DFT results

formula; system; method; remark; result
HF2⁻-induced splitting of Ge(OGeH3)2(OH)-OGeH3 (GeO2 model cluster) at its Ge–O bond under aqueous conditions; extra explicit waters: 3, etchant: 1 M, mechanism: associative; LC-ωPBE-D3(BJ)/SMD//B3LYP-D4; "this method missed its lab check; no saddle was found, so a constrained structure stands in for it"; TS3 free energy vs. free reactants (Ge-O bond rupture, 25 °C) 38.7 kJ/mol
the aqueous cleavage of the Si-N bond of SiF3-NHSiH3 (a cluster model of silicon nitride) by acid hydrolysis with H3O⁺; 4 further explicit waters, etchant at 1 mol/L, associative path; ωB97M-V/SMD//B3LYP-D4; "this method missed its lab check; no saddle was found, so a constrained structure stands in for it; probably too high, as the hydronium must stay beside the bond"; TS3 free energy vs. free reactants (Si-N bond rupture, 25 °C) 8.2 kJ/mol
oxidation of the Ge–Si bond in Ge(SiH3)(OH)2-SiH3 (a cluster model of SiGe) by aqueous H2O2 in the presence of H3O⁺; stepwise oxidation by 1 molar preassociated etchant with 3 added explicit waters; r²SCAN-D4/SMD//B3LYP-D4; this method missed its lab check; Gibbs energy of the third transition state relative to the separated reactants (2 Ge-O bonds form, O-O breaks and 2 H transfers, 25 °C) 25.1 kJ/mol
the aqueous cleavage of the Si-Ge bond of Si(GeH3)(OH)2-GeH3 (a cluster model of SiGe) by water; 4 further explicit waters, in pure water, associative path; r²SCAN-D4/SMD//B3LYP-D4; "this method missed its lab check; in ωB97M-V/SMD it lies below a neighboring minimum, so is no barrier from that side"; ΔG(separated reactants → H-transfer TS3) at 25 °C 27.7 kJ/mol
the aqueous cleavage of the Si-O bond of Si(OSiH3)F2-OSiH3 (a cluster model of SiO2) by water; 2 further explicit waters, in pure water, associative path; r²SCAN-D4/SMD//B3LYP-D4; "this method missed its lab check; in ωB97M-V/SMD it lies below a neighboring minimum, so is no barrier from that side"; "ΔG(separated reactants → H-transfer TS3) at 25 °C 32.7 kJ/mol; relative Gibbs energy of TS4 (Si-O bond breaking, 25 °C, separated reactants set to zero) 41.2 kJ/mol"
Si-Si bond rupture of SiF2-Si under attack by F⁻ (with NH4⁺) in aqueous solution, on an edge of a ten-atom cage of silicon with H caps, as on a (100) face (cluster model); 3 extra explicit H2O, [preassociated etchant] = 1 M, associative mechanism; ωB97M-V/C-PCM//B3LYP-D4; "this method missed its lab check; in ωB97M-V/SMD it lies below a neighboring minimum, so is no barrier from that side"; ΔG(TS3, Si–O formation) vs. separated reactants at 25 °C 39.9 kJ/mol
aqueous reaction SiF3-NHSiH3 + OH⁻ (Si–N scission, SiN_x cluster model); extra explicit waters: 2, etchant: 1 M, mechanism: associative; r²SCAN-D4/SMD//B3LYP-D4; "this method missed its lab check; in ωB97M-V/SMD it lies below a neighboring minimum, so is no barrier from that side"; ΔG(isolated reactants → TS3) at 25 °C with Si-N bond breaking and H transfer in TS3 -36.9 kJ/mol
attack of the HO2⁻ anion on the Si-N bond of the silicon nitride model cluster Si(NHSiH3)2(OH)-NHSiH3 in aqueous solution, cleaving it with the O-O bond of the anion preserved; extra explicit waters: 3, etchant: 1 M, mechanism: associative; LC-ωPBE-D3(BJ)/SMD//B3LYP-D4; "this method missed its lab check; in ωB97M-V/SMD it lies below a neighboring minimum, so is no barrier from that side"; TS3 free energy vs. free reactants (Si-N bond rupture, 25 °C) 36.9 kJ/mol
aqueous cleavage of the Si-N bond of Si(SiH3)2(NH2)-NHSiH3 (a cluster model of silicon-rich nitride) by HF with H3O⁺; 3 extra explicit H2O, [preassociated etchant] = 1 M, associative mechanism; r²SCAN-D4/SMD//B3LYP-D4; "this method missed its lab check; no saddle was found, so a constrained structure stands in for it"; TS3 free energy vs. free reactants (Si-N bond rupture, 25 °C) -26.7 kJ/mol
OH⁻ etching of the Si-H bond of the SiH(CH3)2-H cluster (model for H-rich SiC or SiCO) in water; extra explicit waters: 3, etchant: 1 M, mechanism: associative; ωB97M-V/SMD//B3LYP-D4; "this method missed its lab check; in ωB97M-V/SMD it lies below a neighboring minimum, so is no barrier from that side"; ΔG(separated reactants → H-transfer TS3) at 25 °C 35.4 kJ/mol
the aqueous cleavage of the Si-N bond of Si(NHSiH3)(NH2)2-NH2 (a cluster model of silicon nitride) by HF with HCl; 3 further explicit waters, etchant at 1 mol/L, its parts already together, associative path; ωB97M-V/C-PCM//B3LYP-D4; this method missed its lab check; "Gibbs free energy of TS3 (2 H transfers) relative to the separated reactants at 25 °C -77.0 kJ/mol; ΔG for forming the fifth intermediate, an adduct, from the separate reactants at 25 °C -92.5 kJ/mol; ΔG‡ of TS4 measured from the separated reactants (Si–F bond-forming step, 25 °C) -68.6 kJ/mol; free energy of the sixth intermediate, an adduct, with respect to the isolated reactants at 25 °C -163.9 kJ/mol; Gibbs free energy of the fifth transition state (Si–N bond cleavage) relative to the separated reactants at 25 °C -132.5 kJ/mol; ΔG(separated reactants → product complex) at 25 °C -157.8 kJ/mol"
the aqueous cleavage of the Si-O bond of Si(OH)3-OSn(OH)3 (a cluster model of a silicate of Sn) by water (helped by H3PO4); 3 further explicit waters, etchant at 1 mol/L, associative path; r²SCAN-D4/SMD//B3LYP-D4; "this method missed its lab check; in ωB97M-V/SMD it lies below a neighboring minimum, so is no barrier from that side; includes the metal's uptake of water; the metal may hold too few waters; forms with a further bridge, which can be much lower, were left out"; ΔG(separated reactants → H-transfer TS3) at 25 °C -16.4 kJ/mol
NH3-facilitated water attack on cluster-modeled SiCN (Si(CH2SiH3)(OH)2-NHSiH3) with Si-N bond rupture in an aqueous medium; extra explicit waters: 3, etchant: 1 M, mechanism: associative; ωB97M-V/SMD//B3LYP-D4; "this method missed its lab check; in ωB97M-V/SMD it lies below a neighboring minimum, so is no barrier from that side"; TS3 free energy vs. free reactants (Si-N bond rupture, 25 °C) 34.4 kJ/mol
HF2⁻-induced splitting of Si(OSiH3)F2-OSiH3 (SiO2 model cluster) at its Si–O bond under aqueous conditions; extra explicit waters: 6, etchant: 1 M, mechanism: associative; PBE0-D3(BJ)/SMD//B3LYP-D4; "this method missed its lab check; in ωB97M-V/SMD it lies below a neighboring minimum, so is no barrier from that side"; ΔG(separated reactants → H-transfer TS3) at 25 °C 5.4 kJ/mol